DFT results

Compound & Symmetry & System & Method & Remark & Result \\
\hline
Ta2AlC & P63/mmc & Y migration by the vacancy mechanism, starting from Y on Al's site and a vacancy of Al, whose lowest pair has Y moved to Ta's site & RPBE on r2SCAN geometries & the same calculation in r2SCAN missed its lab check; an upper bound; diffusion in real samples may be far faster & activation energy of diffusion with equilibrium vacancies (against bulk Al) 3.46 eV \\
MoP & P-6m2 & Ni migration by the vacancy mechanism, on Mo's site, paired with a vacancy of Mo, rich limits set by the pure elements or spontaneous vacancies, ignoring other compounds & r2SCAN meta-GGA & this method missed its lab check; diffusion in real samples may be far faster & activation energy of diffusion with equilibrium vacancies (Mo-rich) 5.94 eV; activation energy of diffusion with equilibrium vacancies (P-rich) 4.53 eV \\
NbN & No. 187 & vacancy-assisted Zr migration, substitutional on the Nb site, paired with a Nb vacancy, chemical potentials limited by the elemental phases or spontaneous vacancy formation, competing compounds neglected & RPBE on r2SCAN geometries & the same calculation in r2SCAN missed its lab check; diffusion in real samples may be far faster & activation energy of diffusion with equilibrium vacancies (Nb-rich) 5.66 eV; activation energy of diffusion with equilibrium vacancies (N-rich) 3.75 eV \\
CoSi2 & Fm-3m & Cd migration by the vacancy mechanism, on Si's site, paired with a vacancy of Si, rich limits set by the pure elements or spontaneous vacancies, ignoring other compounds & r2SCAN meta-GGA & this method missed its lab check; a structure wasn't relaxed in its final electronic state; diffusion in real samples may be far faster & activation energy of diffusion with equilibrium vacancies (Co-rich) 2.58 eV; activation energy of diffusion with equilibrium vacancies (Si-rich) 3.20 eV \\
Ni$_{2}$Si & No. 62 & vacancy-assisted Bi migration, Bi on an Ni site next to an Ni vacancy, the lowest-energy complex having Bi shifted to Si's site, axis order b < a < c, μ limits set by elemental references or spontaneous vacancies, other phases excluded & RPBE on r2SCAN geometries & the same calculation in r2SCAN missed its lab check; an upper bound; diffusion in real samples may be far faster & activation energy of diffusion with equilibrium vacancies (Ni-rich) 1.78 eV; activation energy of diffusion with equilibrium vacancies (Si-rich) 1.01 eV \\
TiSi$_{2}$ & No. 70 & vacancy-assisted Bi migration, substitutional on the Si site, paired with a Si vacancy, a < b < c setting, chemical potentials limited by the elemental phases or spontaneous vacancy formation, competing compounds neglected & optB86b-vdW on r2SCAN geometries & the same calculation in r2SCAN missed its lab check; diffusion in real samples may be far faster & activation energy of diffusion with equilibrium vacancies (Ti-rich) 2.12 eV; activation energy of diffusion with equilibrium vacancies (Si-rich) 2.95 eV \\
ScAl & Pm-3m & Sc migration by the vacancy mechanism, self-diffusion, rich limits set by the pure elements or spontaneous vacancies, ignoring other compounds & PBEsol on r2SCAN geometries & the same calculation in r2SCAN missed its lab check; the whole cell distorts, so it may depend on the cell's size; an upper bound; diffusion in real samples may be far faster & activation energy of diffusion with equilibrium vacancies (Sc-rich) 2.84 eV; activation energy of diffusion with equilibrium vacancies (Al-rich) 1.91 eV \\
Ti$_{2}$AlN & No. 194 & vacancy-assisted Li migration, substituting for Al, as a complex with a vacant Al site & RPBE on r2SCAN geometries & the same calculation in r2SCAN missed its lab check; diffusion in real samples may be far faster & activation energy of diffusion with equilibrium vacancies (against bulk Al) 3.75 eV \\